DFT results

PBE0-D3(BJ) gives the gas-phase reaction ZrCl3(iPr-amd) → ZrCl3 + iPr-amd (iPr-amd: N,N'-diisopropylacetamidinato) a shortest Zr-N distance to the leaving ligand in the reactant of 2.177 Å, a longest Zr-N distance to the leaving ligand in the reactant of 2.193 Å, a total Wiberg-Mayer bond order to the leaving ligand of 1.16, a Bader charge on the leaving ligand in the reactant of -0.52 e and an electronic dissociation energy to unrelaxed fragments of 544 kJ/mol.